Computed values

rhombohedral BaPb2I6 (R-3m, rhombohedral) by optB88-vdW -> CBM effective mass 0.39 m_e
Cd2HgZnS4 (P-4m2) by GLLB-SC -> CBM effective mass 0.15 m_e
In2GaAlO6 (P-6m2) by LDA -> CBM effective mass 0.23 m_e
trigonal Ca2MgS3 (P-3m1, trigonal) by vdW-DF-C09 -> CBM effective mass 0.42 m_e
monoclinic ScNbS4 (C2/m, monoclinic) by r2SCAN -> CBM effective mass 0.44 m_e
rhombohedral HfTeH2 (R3m, rhombohedral) by PBEsol (remark: doubtful: the gap is so narrow that the bands may be inverted) -> CBM effective mass 0.26 m_e
monoclinic aluminum orthoniobate (AlNbO4) (P2/c, monoclinic) by PBEsol -> CBM effective mass 1.34 m_e
rhombohedral ordered Mg0.4Zn0.6S0.8Te0.2 (R3m, rhombohedral) by r2SCAN -> CBM effective mass 0.21 m_e
monoclinic ordered Mg0.5Zn0.5BeSeS (P2, monoclinic) by r²SCAN+D3(BJ)-ATM -> CBM effective mass 0.40 m_e
monoclinic HgYOSe (C2, monoclinic) by LDA -> CBM effective mass 0.84 m_e
monoclinic RbTlSb2S4 (C2, monoclinic) by SG4 -> CBM effective mass 0.64 m_e
trigonal MgZn5Te6 (P3m1, trigonal) by N12 -> CBM effective mass 0.10 m_e
tetragonal ordered ZnSi0.5Ge0.5Sb2 (I-4, tetragonal) by r2SCAN -> CBM effective mass 0.14 m_e
monoclinic ordered Ga0.5Al0.5As0.5P0.25Sb0.25 (P2, monoclinic) by r2SCAN -> CBM effective mass 0.14 m_e
hexagonal AsTeCl (P63mc, hexagonal) by PBEsol+D3(BJ) -> CBM effective mass 0.18 m_e
orthorhombic ScAgZrS4 (Imma, orthorhombic) by PBEsol -> CBM effective mass 0.20 m_e